| Crystal | Space group | System | Functional | Atomic volume [Å3/atom] |
|---|---|---|---|---|
| HfTiN | Pmn21 | +2.4% biaxial strain in the (010) plane | PET-OMAD-S (machine-learned potential) | 13.6 |